Compound	Symmetry	System	Method	Remark	E_surf [J/m2]	expt.
orthorhombic ordered Mg0.6Cd0.4O(010) surface	Immm	6.7 Å thick film	PBEsol	-	0.77	-
monoclinic ordered HfTa0.5Nb0.5C2(010) surface	C2/m	8.1 Å thick film	PET-OMat-S (machine-learned potential)	-	3.14	-
orthorhombic Ba3LaAs2(100) surface	Immm	9.3 Å thick film	PET-OMAD-S (machine-learned potential)	-	0.29	-
FeB-type titanium monosilicide(001) surface	-	5.0 Å thick film	PBEsol	-	2.64	-
MoAs2	I4/mmm	(100) surface, 5.0 Å film	MACE-MPA-0 (machine-learned potential)	-	0.89	-
CsCl-type ScRu(110) surface	-	13.6 Å thick film	PBEsol	doubtful: it includes the strain energy of another functional's geometry	2.20	-
trigonal NiAl2(11-20) surface	P-3m1	5.6 Å thick film	PBEsol	-	1.61	-
chromium gallium carbide MAX phase(10-10) surface	-	12.3 Å thick film	MACE-MPA-0 (machine-learned potential)	-	2.43	-
tetragonal LuOs2Si2(100) surface	I4/mmm	8.2 Å thick film	PBE	doubtful: it includes the strain energy of another functional's geometry	2.38	-
rhombohedral Si3C(11-20) surface	R3m	3.4 Å thick film	PBE	-	0.68	-
HfOs	Pm-3m	(110) surface, 6.8 Å film	PW91	doubtful: it includes the strain energy of another functional's geometry	2.54	-
tetragonal γ-lithium aluminate(001) surface	-	6.3 Å thick film	PBEsol	-	1.65	-
tetragonal VTaC2(110) surface	P4/mmm	6.5 Å thick film	PBEsol	doubtful: it includes the strain energy of another functional's geometry	1.79	-
K3AuGe4	Pmmn	(100) surface, 6.6 Å film	PBEsol	-	0.29	-
RuPt4	Immm	(001) surface, 6.9 Å film	PET-OMat-S (machine-learned potential)	-	1.83	-
AuCuSn2	Pnnm	(001) surface, 8.7 Å film	SCAN	doubtful: it includes the strain energy of another functional's geometry	0.83	-
rhombohedral BiRuO3(11-20) surface	R3c	11.6 Å thick film	PBE	-	0.82	-
rhombohedral TiCrC2(11-20) surface	R-3m	8.8 Å thick film	PBEsol	doubtful	3.07	-
orthorhombic ordered Sn0.5Ge0.5N(010) surface	Ima2	11.7 Å thick film	WC	doubtful: it includes the strain energy of another functional's geometry	1.16	-
rhombohedral ordered NaCl0.5Br0.5(11-20) surface	R-3m	15.9 Å thick film	PBE	doubtful: it includes the strain energy of another functional's geometry	0.26	-
B19 TiAu(110) surface	-	3.6 Å thick film	EAM (force field)	-	1.34	-
rhombohedral CdIn4As4S(11-20) surface	R3m	6.5 Å thick film	PBE	-	0.45	-
hexagonal ZrMoN2(11-20) surface	P-6m2	7.4 Å thick film	LDA	doubtful: it includes the strain energy of another functional's geometry	2.66	-
Si2CGe	P3m1	(11-20) surface, 6.8 Å film	PBEsol	-	0.46	-
face-centered cubic palladium(001) surface	-	11.7 Å thick film	PET-MAD-S 1.6 (machine-learned potential)	-	1.74	Pd (fcc, Fm-3m): mean surface energy 2.1 J/m²
beta-potassium bismuth sulfide(11-20) surface	-	6.2 Å thick film	MACE-MPA-0 (machine-learned potential)	-	0.49	-
CrB-type ZrNi(010) surface	-	9.9 Å thick film	PET-OMAD-S (machine-learned potential)	-	1.43	-
FeB-type LaSi	Pnma	(010) surface, 7.9 Å film	PBE	doubtful: it includes the strain energy of another functional's geometry	0.82	-
AuCuSnBi	P3m1	(11-20) surface, 6.5 Å film	r²SCAN	-	0.65	-
trigonal LuCuS2(11-20) surface	P3m1	7.6 Å thick film	PBEsol	-	0.78	-
monoclinic Li3Mg2(010) surface	C2/m	9.6 Å thick film	PBEsol+D3(BJ)	doubtful: it includes the strain energy of another functional's geometry	0.81	-
cubic strontium fluoride(111) surface	-	13.2 Å thick film	LDA	doubtful: it includes the strain energy of another functional's geometry	0.53	surface energy 0.43 J/m² (single crystal, (111) face, cleavage)